## MnNi₆Hg [No. 123]
N12 results
magnetic moment per atom: 0.7 Bohr magnetons per atom

## FeZn₁₂ [No. 204]
BLYP results
magnetic moment per atom: 0.1 Bohr magnetons per atom

## Mn₃N [No. 182]
PBEsol+SOC results
magnetic moment per atom: 0.6 Bohr magnetons per atom

## LiFeC2O6 [R-3]
r²SCAN results
remark: not the ground state
magnetic moment per atom: 0.5 Bohr magnetons per atom

## Cu2Fe2TeO6 [C2/m]
SOGGA results
magnetic moment per atom: 0.7 Bohr magnetons per atom

## BaCo3Cu2 [P6/mmm]
PBEsol+SOC results
magnetic moment per atom: 0.7 Bohr magnetons per atom

## U2Co3Si [P63/mmc], +3.6% biaxial strain in the (0001) plane
r²SCAN results
magnetic moment per atom: 0.4 Bohr magnetons per atom

## C₁₀H₁₂Br₂CuN₄O₂ [No. 2]
r2SCAN+D3(BJ) results
magnetic moment per atom: 0.0 Bohr magnetons per atom